Calculated properties

crystal & case & method & remark & result \\
\hline
otherwise hydrogen-terminated Si(110) surface & band of the rock of SiH3 bonded to Si (2 modes per cell) at the reacting site after the step Si2H6(g) → Si2H5* + H* (at two bonded surface atoms (bare Ge and bare Ge)), supercell cross-section 1.3 nm² & rev-vdW-DF2 & not checked against measurements; the product may have lower forms & infrared band strength per cell for out-of-plane polarisation 9.3 km/mol \\
OH-terminated α-cristobalite SiO$_{2}$(101) with 4.9 single Si-OH groups per nm² & band of the Si-O stretch of OH bonded to Si (mixed with the bend of OH bonded to Si; motion of the slab's own bonds; the lower in wavenumber of 2 such; one mode per cell) at the reacting site after the step O-H* + MoOCl4 → O-MoOCl3* + HCl, supercell cross-section 1.6 nm² & PBEsol & not checked against measurements; the product may have lower forms; less sure, as it couples to atoms that were held; rough, from few k-points & integrated IR absorption intensity per cell, summed over both in-plane polarisations 630 km/mol \\